Calculated properties

With HSE06@PBE, we obtain for Cs3Cl2Br (P-3m1) a calculated band gap of 5.67 eV.